Task: estimate the vdW-DF3-opt1 result for Ru3Pt (space group Imm2).
Answer: calculated E_gap 0.00 eV

Q: What does sX-LDA give for Pt2In (space group P63/mmc) (at 15 GPa)?
A: The calculated E_gap is 0.00 eV.

In the lab, unstrained MoC (phase not stated) shows a band gap of 0 eV (a metal, no gap).
Task: estimate the r2SCAN result for WC-type molybdenum monocarbide (uniaxially strained by +2% along [1-100], zero transverse strain).
Answer: calculated E_gap 0.00 eV

Task: estimate the HSE06 result for ordered Mg0.5Cd0.5Se (space group P4/mmm).
Answer: calculated E_gap 0.41 eV

Task: estimate the HSE06 result for SnHgSeTe (space group Amm2).
Answer: calculated E_gap 0.00 eV

Experiment gives VC (NaCl type, Fm-3m) a band gap of 0 eV (a metal, no gap).
Q: What does HSEsol give for vanadium carbide (space group Cmcm)?
A: The calculated E_gap is 0.00 eV.

Task: estimate the HSE06 result for Sn3ZrLu4O14 (space group R-3m) (with the lattice vectors of Lu4Sn3GeO14).
Answer: calculated E_gap 5.02 eV

Task: estimate the LDA (VWN) result for MgPbPF (space group P4/nmm) (with the lattice vectors of BaMgPF).
Answer: calculated E_gap 0.94 eV

Q: What does PBEsol+D3(BJ) give for SnZnAu2S4 (space group P-42c)?
A: The calculated E_gap is 0.00 eV.

When unstrained TaSe2 (2H, P63/mmc) is measured, the band gap is 0 eV (a metal, no gap).
Q: What does LDA give for 4Hc-tantalum diselenide (+1% equibiaxial strain in (0001), other strain components zero)?
A: The calculated E_gap is 0.00 eV.

Task: estimate the PBE0 result for GaAl2InP3Sb (space group Pm).
Answer: calculated E_gap 1.71 eV

Task: estimate the PBEsol result for AgCuSc2O4 (space group C2/m) (under 1.5 GPa pressure).
Answer: calculated E_gap 2.28 eV

Q: What does HSE06 give for Al4InP2Sb3 (space group Imm2) (+1.5% uniaxial strain along [001], other dimensions held)?
A: The calculated E_gap is 1.38 eV.

Task: estimate the mBEEF result for CdHgS2 (space group R3m).
Answer: calculated E_gap 0.66 eV

Q: What does HSE06+D3(BJ) give for YBrClI (space group P-1) (uniaxially strained by +1% along [010], zero transverse strain)?
A: The calculated E_gap is 3.62 eV.

Task: estimate the vdW-DF-cx result for Cu2Se3 (space group Cmcm).
Answer: calculated E_gap 0.00 eV